First-principles data

(43-71) twin–matrix interface in TaN (structure type WC) | PBEsol + Landauer transport (remark: the same calculation in r2SCAN missed its lab check on pure metals' clean boundaries; a lower structure may exist; sensitive to the cell, as the crystal has few channels) | specific resistance 117 fΩ m² | mean electron reflection probability 84.1 % | Landauer conductance per area 0.007169 ×10¹⁵ S/m²